First-principles data

rhombohedral Al3 Ta2 Ti2 (R-3m) / OFR2 / formation energy: -0.10 eV/atom
tetragonal Au1 Cd2 In1 Se4 (I-42m) / DFT-HSE06 / formation energy: -0.57 eV/atom
monoclinic Ag4 F2 Se1 (P2/m) / DFT-PBEsol / formation energy: -0.54 eV/atom
triclinic Au1 Cl1 I2 K4 (P-1) / DFT-HSE06 / formation energy: -1.38 eV/atom
tetragonal ordered Sn0.5Si6.5Pb (P-42m) / DFT-PBEsol / formation energy: 0.19 eV/atom
monoclinic Cs2 H1 K1 O8 S2 (C2/m) / DFT-PBEsol / formation energy: -1.82 eV/atom
trigonal ordered Mo0.5W0.5Al5 (P312) / DFT-PBEsol / formation energy: -0.20 eV/atom
orthorhombic Ir5 Mo1 Ru1 W1 (Pmm2) / PET-OMAD-S (machine-learned potential) / formation energy: -0.27 eV/atom
LaPdSi2 (Cmcm) / DFT-r2SCAN / formation energy: -0.90 eV/atom
monoclinic C2 Ge2 Si1 (C2/m) / DFT-r2SCAN / formation energy: 0.68 eV/atom
tetragonal Ge1 Rh4 Sc2 Sn1 (P4/nmm) / r²SCAN+rVV10 / formation energy: -0.95 eV/atom
triclinic Cl5 Li1 Sn2 (P1) / r²SCAN-L (remark: doubtful: it includes the strain energy of another functional's geometry) / formation energy: -1.29 eV/atom